Within ωB97X-D3(BJ), the gas-phase proton-transfer reaction Al(CH₃)₂Cl + HI → Al(CH₃)₂I + HCl is found to have a ΔS‡(298 K, 1 bar) relative to separated reactants on the singlet surface of -151.5 J/(mol K) and a ZPE correction to the singlet barrier height measured from the isolated reactants of -0.7 kJ/mol.
the reaction C2H2* + O* → CHC* + OH* on Rh(211) was studied in rev-vdW-DF2 (remark: this method missed its lab check), where its activation energy relative to the separately adsorbed reactants equals 1.28 eV.